DFT results

At the r²SCAN+rVV10 level, the (111) InAc₃ surface (space group #221) shows an E_vac − E_F of 3.05 eV. At the r²SCAN+rVV10 level, the (110) PbPdY surface (space group #216) shows an E_vac − E_F of 3.83 eV. At the DFT (r2SCAN) level, the (10-10) BeCaSi surface (space group #194) shows an E_vac − E_F of 3.50 eV. At the DFT (r2SCAN) level, the (100) IrCr surface (space group #51) (without spin polarization) shows an E_vac − E_F of 4.95 eV. At the r²SCAN+rVV10 level, the (110) Sn₄Ir₄K₃ surface (space group #217) shows an E_vac − E_F of 2.57 eV. According to r²SCAN+rVV10, the (110) MoTh₂ surface (space group #140) has an E_vac − E_F of 3.18 eV. According to DFT (r2SCAN), the (0001) Pd₃As₂Se₂ surface (space group #164) has an E_vac − E_F of 5.49 eV. According to DFT (r2SCAN), the (001) Ga₂Ir₂Ba surface (space group #139) has an E_vac − E_F of 1.76 eV. At the DFT (PBE) level, the (111) surface of B2 ScRh (space group Pm-3m) shows an E_vac − E_F of 3.64 eV. According to r²SCAN+rVV10, the (001) AuHf₂ surface (space group #139) has an E_vac − E_F of 4.58 eV. According to DFT (PBE), the (111) SnLa₃ surface (space group #221) has an E_vac − E_F of 3.07 eV. At the DFT (r2SCAN) level, the (013) AuBaSi surface (space group #71) shows an E_vac − E_F of 2.74 eV.